Simulation summary

amorphous oxide with a metal composition of In:Ga:Zn = 3:1:1, O atom (bonded to 3 In and 1 Zn at 1.91 to 2.46 Å), undefected host, quenched structure no. 6; LAK on r2SCAN geometries (remark: such values missed their lab check; a learned potential made the glass; the sign means little, as η is near 1); ¹⁷O NMR quadrupolar coupling parameter C_Q 2.93 MHz
a-In-Ga-O (cation ratio In:Ga = 2:1), O atom (bonded to 3 In and 1 Ga; 3.76 Å from the defect) at an O vacancy (charge 0; the missing O was bonded to 4 In; nearest metals In at 1.6 Å, In at 2.2 Å, In at 2.2 Å, In at 2.6 Å and In at 3.6 Å); HSE06 on r2SCAN geometries (remark: such values missed their lab check; a learned potential made the glass; the sign means little, as η is near 1); ¹⁷O NMR quadrupolar coupling parameter C_Q 1.52 MHz
a-In-Ga-O (cation ratio In:Ga = 1:2), O atom (bonded to 2 In and 1 Ga; 2.76 Å from the defect) at interstitial H (charge -1; as H on metal; nearest metals In at 1.9 Å, In at 2.0 Å, Ga at 3.2 Å, Ga at 3.2 Å and In at 3.5 Å); LAK on r2SCAN geometries (remark: such values missed their lab check; a learned potential made the glass; usually not the lowest form at this charge; includes a lasting rearrangement of the glass); ¹⁷O NMR quadrupolar coupling parameter C_Q 4.49 MHz
a-In-Ga-O (cation ratio In:Ga = 3:1), O atom (bonded to 3 In and 1 Ga; 3.56 Å from the defect) at an O vacancy holding one H (charge +1; as H on metal; the missing O was bonded to 3 In and 1 Ga; nearest metals Ga at 1.8 Å, In at 2.2 Å, In at 2.3 Å, In at 2.8 Å and Ga at 3.4 Å); LAK on r2SCAN geometries (remark: such values missed their lab check; a learned potential made the glass); ¹⁷O NMR quadrupolar coupling parameter C_Q 2.44 MHz
amorphous oxide with a metal composition of In:Ga:Zn = 3:2:1, O atom (bonded to 2 In and 1 Ga; to 3 In and 1 Ga without the defect; 2.47 Å from the defect) at interstitial H (charge -1; as H on metal; nearest metals In at 1.8 Å, Ga at 1.9 Å, Ga at 2.3 Å, In at 2.6 Å and Ga at 3.7 Å); LAK on r2SCAN geometries (remark: such values missed their lab check; a learned potential made the glass; usually not the lowest form at this charge; includes a lasting rearrangement of the glass); ¹⁷O NMR quadrupolar coupling parameter C_Q 3.69 MHz
amorphous oxide with a metal composition of In:Ga:Zn = 10:1:1, O atom (bonded to 4 In; 3.04 Å from the defect) at an O vacancy with one H 2.5 Å away (charge -1; as H on metal; the missing O was bonded to 2 In and 1 Ga; the metals nearest to the vacant site are In at 1.4 Å, Ga at 1.6 Å, In at 2.2 Å, In at 3.2 Å and In at 3.5 Å); HSE06 on r2SCAN geometries (remark: such values missed their lab check; a learned potential made the glass; metals trap two of the electrons, and in HSE06 such forms are almost never as stable as charge +1); ¹⁷O NMR quadrupolar coupling parameter C_Q -1.90 MHz
amorphous oxide with a metal composition of In:Ga:Zn = 1:3:6, O atom (bonded to 4 Zn; 3.11 Å from the defect) at interstitial H (charge -1; as H on metal; nearest metals Zn at 1.7 Å, Zn at 1.7 Å, Ga at 2.9 Å, Zn at 3.1 Å and Ga at 3.4 Å); HSE06 on r2SCAN geometries (remark: such values missed their lab check; a learned potential made the glass; usually not the lowest form at this charge); ¹⁷O NMR quadrupolar coupling parameter C_Q 2.35 MHz
a-Ga-Zn-O (cation ratio Ga:Zn = 1:1), O atom (of a hydroxyl; neighbours Zn at 1.89 Å (which has 4 O), Zn at 1.98 Å (4 O); H at 0.970 Å; 0.97 Å from the defect) at interstitial H (charge -1; as a hydroxyl; nearest metals Zn at 2.4 Å, Zn at 2.4 Å, Zn at 2.6 Å, Zn at 2.7 Å and Zn at 3.2 Å); HSE06 on r2SCAN geometries (remark: such values missed their lab check; a learned potential made the glass; metals trap two of the electrons; includes a lasting rearrangement of the glass; the sign means little, as η is near 1); ¹⁷O NMR quadrupolar coupling parameter C_Q -6.31 MHz; quadrupole asymmetry parameter η 0.97
a-In-Zn-O (cation ratio In:Zn = 5:1), O atom (bonded to 3 In and 1 Zn; to 1 In and 3 Zn without the defect; 1.55 Å from the defect) at interstitial H (charge -1; as a hydroxyl; nearest metals Zn at 2.4 Å, Zn at 2.4 Å, Zn at 2.5 Å, In at 2.5 Å and In at 3.1 Å); HSE06 on r2SCAN geometries (remark: such values missed their lab check; a learned potential made the glass; metals trap two of the electrons, and in HSE06 such forms are almost never as stable as charge +1; includes a lasting rearrangement of the glass); ¹⁷O NMR quadrupolar coupling parameter C_Q 1.88 MHz
amorphous In-Ga-Zn oxide (In:Ga:Zn = 2:1:2), O atom (bonded to 1 In and 2 Ga; 1.97 Å from the defect) at interstitial H (charge +1; as a hydroxyl; nearest metals Zn at 2.5 Å, Zn at 2.5 Å, Ga at 2.5 Å, In at 2.7 Å and In at 3.2 Å); LAK on r2SCAN geometries (remark: such values missed their lab check; a learned potential made the glass); ¹⁷O NMR quadrupolar coupling parameter C_Q 3.23 MHz
amorphous oxide with a metal composition of In:Ga:Zn = 2:3:1, O atom (of a hydroxyl; neighbours Ga at 2.10 Å (which has 6 O), In at 2.29 Å (6 O), Zn at 2.32 Å (5 O); H at 0.989 Å; 0.99 Å from the defect) at interstitial H (charge +1; as a hydroxyl; nearest metals Ga at 2.5 Å, Zn at 2.6 Å, Zn at 2.8 Å, In at 2.9 Å and In at 2.9 Å); r2SCAN (remark: such values missed their lab check; a learned potential made the glass); ¹⁷O NMR quadrupolar coupling parameter C_Q -5.02 MHz; quadrupole asymmetry parameter η 0.35
amorphous Ga-Zn oxide (Ga:Zn = 2:1), O atom (bonded to 1 Ga and 3 Zn at 1.86 to 2.11 Å), defect-free, quenched sample 5; LAK on r2SCAN geometries (remark: such values missed their lab check; a learned potential made the glass); ¹⁷O NMR quadrupolar coupling parameter C_Q -2.11 MHz
a-In-Zn-O (cation ratio In:Zn = 1:3), O atom (bonded to 2 In and 1 Zn; 3.25 Å from the defect) at an O vacancy holding two H (charge 0; as two H on metals; the missing O was bonded to 3 In and 1 Zn; nearest metals In at 1.7 Å, Zn at 2.3 Å, In at 2.4 Å, In at 2.7 Å and In at 3.6 Å); r2SCAN (remark: such values missed their lab check; a learned potential made the glass); ¹⁷O NMR quadrupolar coupling parameter C_Q 4.83 MHz; quadrupole asymmetry parameter η 0.19
amorphous oxide with a metal composition of In:Ga:Zn = 4:1:1, O atom (bonded to 1 In, 1 Ga and 1 Zn; 3.16 Å from the defect) at an O vacancy (charge 0; the missing O was bonded to 2 In and 1 Ga; nearest metals In at 1.3 Å, In at 1.9 Å, Ga at 2.6 Å, Zn at 3.1 Å and In at 3.9 Å); r2SCAN (remark: such values missed their lab check; a learned potential made the glass); ¹⁷O NMR quadrupolar coupling parameter C_Q 4.70 MHz; quadrupole asymmetry parameter η 0.45
amorphous In-Ga oxide (In:Ga = 1:5), O atom (bonded to 1 In and 2 Ga; 3.41 Å from the defect) at an O vacancy (charge 0; the missing O was bonded to 1 In and 2 Ga; nearest metals Ga at 1.5 Å, Ga at 1.7 Å, In at 2.2 Å, Ga at 3.5 Å and Ga at 3.6 Å); LAK on r2SCAN geometries (remark: such values missed their lab check; a learned potential made the glass); ¹⁷O NMR quadrupolar coupling parameter C_Q 4.08 MHz
a-In-Ga-O (cation ratio In:Ga = 1:1), O atom (bonded to 3 In and 1 Ga; 2.88 Å from the defect) at an O vacancy with one H 3.2 Å away (charge -1; as H on metal; the missing O was bonded to 3 In and 1 Ga; the metals nearest to the vacant site are Ga at 1.7 Å, In at 1.8 Å, In at 2.5 Å, Ga at 3.6 Å and Ga at 3.7 Å); LAK on r2SCAN geometries (remark: such values missed their lab check; a learned potential made the glass; metals trap two of the electrons, and in HSE06 such forms are almost never as stable as charge +1); ¹⁷O NMR quadrupolar coupling parameter C_Q 2.67 MHz
amorphous Ga-Zn oxide (Ga:Zn = 5:1), O atom (bonded to 3 Ga; 2.25 Å from the defect) at an O vacancy (charge 0; the missing O was bonded to 3 Ga; nearest metals Ga at 1.6 Å, Ga at 1.7 Å, Ga at 2.3 Å, Ga at 3.2 Å and Ga at 3.3 Å); r2SCAN (remark: such values missed their lab check; a learned potential made the glass; includes a lasting rearrangement of the glass; the sign means little, as η is near 1); ¹⁷O NMR quadrupolar coupling parameter C_Q 5.39 MHz; quadrupole asymmetry parameter η 0.98
a-In-Zn-O (cation ratio In:Zn = 2:1), O atom (bonded to 4 In; 3.36 Å from the defect) at an O vacancy (charge +2; the missing O was bonded to 3 In; nearest metals In at 2.3 Å, In at 2.7 Å, In at 2.8 Å, Zn at 2.9 Å and Zn at 3.0 Å); LAK on r2SCAN geometries (remark: such values missed their lab check; a learned potential made the glass; includes a lasting rearrangement of the glass); ¹⁷O NMR quadrupolar coupling parameter C_Q 2.49 MHz
amorphous oxide with a metal composition of In:Ga:Zn = 2:1:3, O atom (bonded to 2 In and 1 Ga; to 3 In and 1 Ga without the defect; 3.93 Å from the defect) at an O vacancy holding one H (charge -1; as H on metal; the missing O was bonded to 2 In, 1 Ga and 1 Zn; nearest metals In at 2.0 Å, In at 2.2 Å, Zn at 2.5 Å, Ga at 3.0 Å and Zn at 3.1 Å); LAK on r2SCAN geometries (remark: such values missed their lab check; a learned potential made the glass; metals trap two of the electrons, and in HSE06 such forms are almost never as stable as charge +1); ¹⁷O NMR quadrupolar coupling parameter C_Q 3.74 MHz
a-Ga-Zn-O (cation ratio Ga:Zn = 1:2), O atom (bonded to 1 Ga and 2 Zn; 2.76 Å from the defect) at an O vacancy (charge 0; the missing O was bonded to 1 Ga and 2 Zn; nearest metals Ga at 1.5 Å, Zn at 1.5 Å, Zn at 1.9 Å, Ga at 3.0 Å and Zn at 3.3 Å); r2SCAN (remark: such values missed their lab check; a learned potential made the glass; the sign means little, as η is near 1); ¹⁷O NMR quadrupolar coupling parameter C_Q 3.89 MHz; quadrupole asymmetry parameter η 0.91
amorphous oxide with a metal composition of In:Ga:Zn = 5:1:6, O atom (bonded to 2 In and 1 Zn; 3.47 Å from the defect) at an O vacancy holding one H (charge -1; as H on metal; the missing O was bonded to 3 In and 1 Zn; nearest metals Zn at 1.7 Å, In at 1.9 Å, In at 2.7 Å, Zn at 3.1 Å and In at 3.2 Å); HSE06 on r2SCAN geometries (remark: such values missed their lab check; a learned potential made the glass; metals trap two of the electrons, and in HSE06 such forms are almost never as stable as charge +1); ¹⁷O NMR quadrupolar coupling parameter C_Q 4.15 MHz
amorphous In-Ga-Zn oxide (In:Ga:Zn = 1:1:2), O atom (bonded to 2 In and 2 Zn; 3.00 Å from the defect) at interstitial H (charge -1; as a hydroxyl; nearest metals Zn at 2.2 Å, In at 2.4 Å, Zn at 2.4 Å, Zn at 2.7 Å and Zn at 3.0 Å); LAK on r2SCAN geometries (remark: such values missed their lab check; a learned potential made the glass; it may ionize in a larger cell; metals trap two of the electrons, and in HSE06 such forms are almost never as stable as charge +1); ¹⁷O NMR quadrupolar coupling parameter C_Q 2.72 MHz
a-InGaZnO4 (cooling rate 270 K/ps), O atom (bonded to 1 In and 2 Ga; 3.13 Å from the defect) at an O vacancy (charge +2; the missing O was bonded to 1 In, 1 Ga and 1 Zn; nearest metals Zn at 1.9 Å, In at 2.2 Å, Zn at 2.5 Å, Ga at 3.1 Å and Zn at 3.4 Å); LAK on r2SCAN geometries (remark: such values missed their lab check; a learned potential made the glass; includes a lasting rearrangement of the glass; the sign means little, as η is near 1); ¹⁷O NMR quadrupolar coupling parameter C_Q -2.43 MHz
amorphous In-Zn oxide (In:Zn = 1:2), O atom (bonded to 2 In and 2 Zn; 2.73 Å from the defect) at an O vacancy holding two H (charge 0; as two H on metals; the missing O was bonded to 2 In and 2 Zn; nearest metals In at 2.1 Å, Zn at 2.2 Å, Zn at 2.4 Å, In at 2.8 Å and Zn at 3.0 Å); LAK on r2SCAN geometries (remark: such values missed their lab check; a learned potential made the glass; includes a lasting rearrangement of the glass); ¹⁷O NMR quadrupolar coupling parameter C_Q 1.99 MHz
a-In-Zn-O (cation ratio In:Zn = 1:1), O atom (bonded to 1 In and 3 Zn; 3.15 Å from the defect) at interstitial H (charge +1; as a hydroxyl; nearest metals Zn at 2.5 Å, Zn at 2.5 Å, Zn at 2.5 Å, In at 2.7 Å and In at 2.8 Å); HSE06 on r2SCAN geometries (remark: such values missed their lab check; a learned potential made the glass; includes a lasting rearrangement of the glass); ¹⁷O NMR quadrupolar coupling parameter C_Q -2.14 MHz
a-Ga-Zn-O (cation ratio Ga:Zn = 1:5), O atom (bonded to 4 Zn; 3.71 Å from the defect) at an O vacancy (charge +2; the missing O was bonded to 1 Ga and 3 Zn; nearest metals Ga at 2.0 Å, Zn at 2.1 Å, Zn at 2.6 Å, Zn at 2.7 Å and Ga at 3.2 Å); HSE06 on r2SCAN geometries (remark: such values missed their lab check; a learned potential made the glass); ¹⁷O NMR quadrupolar coupling parameter C_Q 2.61 MHz
amorphous oxide with a metal composition of In:Ga:Zn = 1:1:4, O atom (bonded to 1 In, 1 Ga and 1 Zn; 1.70 Å from the defect) at interstitial H (charge -1; as a hydroxyl; nearest metals Zn at 2.4 Å, Ga at 2.6 Å, Zn at 2.6 Å, Ga at 2.7 Å and Zn at 2.8 Å); r2SCAN (remark: such values missed their lab check; a learned potential made the glass; the structure isn't a minimum in HSE06; it may ionize in a larger cell; metals trap two of the electrons, and in HSE06 such forms are almost never as stable as charge +1; includes a lasting rearrangement of the glass); ¹⁷O NMR quadrupolar coupling parameter C_Q 3.39 MHz; quadrupole asymmetry parameter η 0.22
amorphous oxide with a metal composition of In:Ga:Zn = 1:4:1, O atom (bonded to 1 In and 2 Ga; 2.91 Å from the defect) at an O vacancy holding one H (charge -1; as H on metal; the missing O was bonded to 1 In, 2 Ga and 1 Zn; nearest metals Zn at 2.1 Å, In at 2.2 Å, Ga at 2.2 Å, Ga at 2.8 Å and Zn at 3.1 Å); HSE06 on r2SCAN geometries (remark: such values missed their lab check; a learned potential made the glass; it may ionize in a larger cell; metals trap two of the electrons, and in HSE06 such forms are almost never as stable as charge +1); ¹⁷O NMR quadrupolar coupling parameter C_Q 6.34 MHz
amorphous Ga2O3, O atom (bonded to 2 Ga; 3.32 Å from the defect) at an O vacancy holding one H (charge +1; as H on metal; the missing O was bonded to 3 Ga; nearest metals Ga at 1.7 Å, Ga at 1.9 Å, Ga at 2.3 Å, Ga at 3.0 Å and Ga at 3.7 Å); LAK on r2SCAN geometries (remark: such values missed their lab check; a learned potential made the glass); ¹⁷O NMR quadrupolar coupling parameter C_Q 4.04 MHz